Computed values

## Sc2TiPt3(0 0 1) surface (Immm, #71)
GGA-PBEsol results
work function: 3.66 eV

## Ca2Pd3Cu(12-32) surface (R-3m, #166)
r²SCAN results
work function: 3.37 eV

## Zr4GaC2 (P63/mmc), (10-11) surface
r2SCAN+rVV10 results
work function: 3.40 eV

## RbAu2Bi4 (P42/mnm), (001) surface
r2SCAN+rVV10 results
work function: 3.67 eV

## δ-FeAl3Si2(0 1 0) surface (Pbcn, #60), NM calculation
GGA-PBEsol results
work function: 4.40 eV

## Fe4RhGa2(10-17) surface (R-3m, #166)
r²SCAN results
work function: 4.68 eV

## TiMnGe2(0 0 1) surface (Pbam, #55)
r²SCAN results
work function: 4.93 eV

## MnFe4(1 1 5) surface (Fmmm, #69)
r²SCAN results
work function: 4.65 eV

## PdBi(1 1 0) surface (Cmc21, #36)
r²SCAN results
work function: 4.30 eV

## Ti3CuN (Cmcm), (011) surface
r²SCAN results
work function: 3.76 eV

## Sc3Fe2Si3(1 3 0) surface (Cmcm, #63), NM calculation
r²SCAN results
work function: 3.92 eV

## CePt2Be2N(1 1 6) surface (I4/mmm, #139)
GGA-PBEsol results
work function: 3.89 eV

## LuScRh2(1 1 0) surface (Fm-3m, #225)
r²SCAN results
work function: 3.88 eV

## LuScRu2(3 1 1) surface (Fm-3m, #225)
GGA-PBEsol results
work function: 3.44 eV

## NiAs-type PtSb(10-11) surface
r²SCAN results
work function: 4.63 eV

## GdCuSb2(1 1 2) surface (P4/nmm, #129)
r²SCAN results
work function: 4.37 eV

## V2TcOs(1 1 0) surface (Fm-3m, #225)
r²SCAN results
work function: 4.82 eV

## Th3ScN(2 1 1) surface (Pm-3m, #221)
r²SCAN results
work function: 3.20 eV

## NiAl2(2 1 3) surface (I4/mmm, #139), NM calculation
r²SCAN results
work function: 4.30 eV

## Mo2Co3Si(10-12) surface (P63/mmc, #194), NM calculation
GGA-PBEsol results
work function: 4.44 eV

## Ta2WOs(3 3 1) surface (Fm-3m, #225)
r²SCAN results
work function: 4.47 eV

## Sm2Ir2Ge (Immm), (101) surface
r²SCAN results
work function: 3.04 eV

## Ti2Co3Sn(10-14) surface (P-3m1, #164)
r²SCAN results
work function: 4.47 eV

## Ti4NiC2(1 1 2) surface (I4/mmm, #139)
r²SCAN results
work function: 3.68 eV

## Ta5GeSi2(1 1 1) surface (I4/mcm, #140)
r²SCAN results
work function: 4.16 eV

## TaV3C(1 0 5) surface (Pnma, #62)
r²SCAN results
work function: 4.40 eV

## CuZnZrTe3 (C2/m), (20-1) surface
r2SCAN+rVV10 results
work function: 4.57 eV

## InSnTe2(10-17) surface (R-3m, #166)
r2SCAN+rVV10 results
work function: 4.40 eV

## DyNi2P2 (I4/mmm), (001) surface, no spin
r²SCAN results
work function: 2.75 eV

## Zr4AlN2 (P63/mmc), (0001) surface
r²SCAN results
work function: 4.30 eV

## LaNi2Ga5(0 0 1) surface (Immm, #71), NM calculation
r²SCAN results
work function: 3.68 eV

## La3Ru8B6(1 1 0) surface (Fmmm, #69)
r²SCAN results
work function: 4.15 eV